At the HSE06 level, rhombohedral NbAlC2 (R-3m) shows an average DOS within approximately ±0.2 eV of the Fermi level of 0.120 states/eV per atom. According to r²SCAN, the Ga_Cd defect in orthorhombic Zn2CdS3 (Imm2) (1 in every 5 substituted) has a unit-cell parameter a of 3.889 Å, a b of 11.81 Å, a c-axis lattice parameter of 5.562 Å, an average distance from the dopant site to its 4 nearest neighbors of 2.466 Å and a per-atom volume change ΔV/V0 of -0.202 %. According to PET-OMat-S (machine-learned potential), orthorhombic Ni9Mn3Pd2Fe (Imm2) has a heat of formation of -0.04 eV/atom. At the PBEsol level, the (100) surface plane of tetragonal RuMnCaGe2 (I-4m2) (6.0 Å thick film) shows an average distance from each atom to its closest neighbor of 2.535 Å, a height difference between the highest and lowest nuclei in the film of 4.476 Å and a minimum nearest-neighbour distance of 2.366 Å. At the HSE06 level, the Sr_Rb defect in tetragonal Rb2TeO2F4 (I4/m) (1 in every 8 substituted) shows a computed widest band gap in the vicinity of the Fermi level of 4.741 eV and a computed gap between the highest occupied and lowest unoccupied levels of 0.000 eV. At the r²SCAN level, the Ge_Ga defect (site 1 of 6) in rhombohedral Ga6InP3As4 (R3m) (1 in every 18 substituted) shows a unit-cell parameter a of 4.002 Å, a c-axis lattice parameter of 68.28 Å, an average distance from the dopant site to its 4 nearest neighbors of 2.450 Å and a per-atom volume change ΔV/V0 of 0.543 %. According to r²SCAN, triclinic CdZnGe2As4 (P1) has a heat of formation of -0.18 eV/atom. At the r²SCAN level, the Br_B defect in AlB2-type NbB2 (doped with 6.25% bromine) shows an average DOS within approximately ±0.4 eV of the Fermi level of 0.330 states/eV per atom.